formula  symmetry  functional  result
RbP2N3F2  P31m  DFT-r2SCAN  computed band-gap energy 5.63 eV
tetragonal Hg$_2$GeS$_4$  I-4, #82  r2SCAN+rVV10  magnetic moment 0.00 μ_B/atom
TbAgO2  R-3m  DFT-r2SCAN  density 7.41 g/cm³; energy above the lowest-energy combination of other phases 1 meV/atom
hexagonal TiNiAs  P6$_3$mc, #186  DFT-r2SCAN  cell volume per atom 13.9 Å^3/atom